Computed values

* amorphous In-Ga-Zn-O (In:Ga:Zn = 2:3:1), Ga atom (bonded to 4 O at 1.84 to 1.92 Å), pristine, quenched model 1: r2SCAN with semicore states (remark: such values missed their lab check; a learned potential made the glass) ⁷¹Ga C_Q -13.6 MHz
* aqueous cleavage of the Si-O bond of Si(CH2Cl)(OH)2-OSiH3 (a cluster model of a low-k film or a silane's monolayer) by HF with H3O⁺, associative mechanism, 3 additional explicit waters, preformed etchant complex at 1 mol/L: ωB97M-V/SMD//B3LYP-D4 (remark: this method missed its lab check; the change with temperature is unreliable) ΔG‡ at 80 °C (maximum rise in G from the reactants or any prior minimum) 79.9 kJ mol⁻¹, common logarithm of the transition-state theory (TST) rate per bond per second with 1 molar pre-associated etchant at 80 °C 1.0
* decomposition of adsorbed CHCHO to adsorbed HCO and adsorbed CH on the Pt(111) surface: harmonic transition-state theory on r2SCAN+rVV10//rev-vdW-DF2 (remark: the same calculation in rev-vdW-DF2 missed its lab check on barriers) log10(kf/s⁻¹) at 200 °C 5.3, log10(kf/s⁻¹) at 300 °C 6.7, log10(kf/s⁻¹) at 400 °C 7.6, log₁₀(k_−1/s⁻¹), reverse step, per site with θ = 1 for each reacting adsorbate, T = 300 °C -0.3
* polar orthorhombic (Pca21) ZrO2 with Yb on 12.5% of the cation sites and compensating vacancies on 3.12% of the O sites, σ = 0, Zr28Yb4O62 SQS (one configuration), homogeneous P reversal through P4_2/nmc: r²SCAN (remark: not checked against measurements) polarisation switching barrier 9.4 meV per formula unit, relative energy of the reversed state (initial state = 0, dopants not redistributed) 1.3 meV per formula unit, switched charge density along c divided by two (Ps) 35.2 μC/cm2
* SF6 adsorbate on β-phase Si3N4(0001) with 6.0 F and 6.0 NH per nm², adsorbed as the whole molecule, 0.67 per square nanometre: r2SCAN+rVV10 net Bader charge of the adsorbate -0.01 e, ΔE_vac on adsorption -0.10 eV
* the reaction Al(hfac)* → Al* + hfac* on Rh(211), hfac: hexafluoroacetylacetonate: RPBE//rev-vdW-DF2 (remark: this method puts whole depositions too far uphill) reaction energy relative to isolated adsorbed species, without coadsorbate interactions 1.49 eV
* CNH2* dissociation into CNH* + H* on ScSi(010) (Sc/Si termination, c < a < b setting): harmonic transition-state theory on r2SCAN+rVV10//rev-vdW-DF2 (remark: the same calculation in rev-vdW-DF2 missed its lab check on barriers) log₁₀(k_−1/s⁻¹), reverse step, per site with θ = 1 for each reacting adsorbate, T = 300 °C -1.5
* monoclinic (P21/c) HfO2 with Ce on 12.5% of the cation sites, with the dopants clustered on neighbouring sites, stress-free, Hf28Ce4O64 cell: r2SCAN+rVV10 average low-frequency dielectric constant at constant strain 19.3, lowest principal static dielectric constant at constant strain 16.3, intermediate principal component of the static permittivity tensor (clamped) 19.8, highest principal component of the static clamped-strain permittivity 21.8
* TS of the protolysis Ir(CH2CHCH2)(CO)3(g) + CH3OH(g) → Ir(CH3O)(CO)3(g) + CH3CHCH2(g), via the spin-singlet route: ωB97X-D3(BJ) forming H–C bond length 1.42 Å, Mayer bond order between the bond-forming H and C atoms 0.51
* monoclinic InGaZnO4 [P2/m], complex of a native O interstitial and a Si substitutional on Ga, Ga and Zn ordered in rows, charge 0, spin 1/2, about C1 symmetry, nucleus: O with 1 Si at 1.70 Å and 1 Ga at 1.83 Å, 2.02 Å from the atom with the most spin: r2SCAN on HSE06 geometries (remark: this charge is never the stable one) CQ(¹⁷O) 7.06 MHz, integrated spin magnetization in the atom's Voronoi volume 0.413 electrons
* amorphous Si2N2O with 1.7 NH2, 3.4 OH and 3.4 NH per nm², reaction N-H* + MoCl5 → N-MoCl4* + HCl at a full inhibitor layer of (dimethylamino)trimethylsilane (bound by SiMe3(NMe2) + H* → SiC3H9* + C2H7N; 2.5 per nm²), less one molecule per cell,, 1.18 nm² cell, gas at 10 Pa: transition-state theory on HSE06-D3(BJ)//r2SCAN+rVV10 (remark: not checked against measurements; its edge-sharing tetrahedra may be unusually reactive; its electronic state is in doubt; one patch of a glass that a learned potential made; the slab has a lower form; with estimated vibrations) lg(r_net / s⁻¹) per site, competing pathways excluded, T = 250 °C -3.2, lg(r_net / s⁻¹) per site, competing pathways excluded, T = 400 °C -2.9, lg(r_net / s⁻¹) per site, competing pathways excluded, T = 550 °C -2.7
* EtNH2 adsorbed on a free monolayer of MoS2, adsorbed as the whole molecule, 0.72 per square nanometre: r2SCAN+rVV10 shortest adsorbate-surface N(ads)···S(surf) contact (non-bonded) 3.20 Å
* a-SiO2 (free OH termination) + 2.8 HF(ads)/nm² in a rearranged geometry, surface area of 1.45 nm² per cell: r2SCAN+rVV10 (remark: a rebuilt layer, which a real surface needn't reach; one patch of a glass that a learned potential made) average Bader charge before modification on lifted surface O bonded to 1 added H -1.68 e, mean Bader charge of lifted surface O bonded to 1 H from the added atoms, after modification -1.44 e, avg. O–Si backbond length, pre-modification (only bonds left intact, raised surface O with 1 added H attached) 1.647 Å, final mean length of the O–Si back bonds that survive modification, for surface O lifted and bonded to 1 added H 1.637 Å
* a-SiO2 (1 OH per 6 Si, Si36O75H6 supercell), reaction Si-O + H2O → Si-OH + H-O of one molecule with one Si-O bond, one bond selected for low E_product, r = 1.62 Å, θ(Si–O–Si) = 152°, nearest neighbors of attacked Si: 4 O, of leaving O: 2 Si: r2SCAN+rVV10 (remark: this method missed its lab check on reaction energies; the glass is a bond-switching model) Gibbs free energy of reaction at 25 °C with each gas at 1 bar -0.29 eV, Gibbs free energy of reaction at 400 °C with each gas at 1 bar 0.35 eV, Gibbs free energy of reaction at 900 °C with each gas at 1 bar 1.17 eV
* gaseous Si(O)MeCl⁻, doublet, anion of: chloro(methyl)oxosilicon: ωB97X-D3(BJ) ZPVE 1.117 eV, harmonic wavenumber of the lowest-frequency vibration 166 cm-1, maximum harmonic wavenumber ν̃_max 3136 cm-1
* SiCHCH2(ads) → CH2CH(ads) + Si(ads) on the Cu(111) surface: harmonic transition-state theory on r2SCAN+rVV10//rev-vdW-DF2 (remark: the same calculation in rev-vdW-DF2 missed its lab check on barriers; the saddle has no imaginary mode on a rigid slab) log10(kf/s⁻¹) at 200 °C 3.2, log10(kf/s⁻¹) at 300 °C 4.7, log10(kf/s⁻¹) at 400 °C 5.7, log₁₀(k_−1/s⁻¹), reverse step, per site with θ = 1 for each reacting adsorbate, T = 300 °C 11.9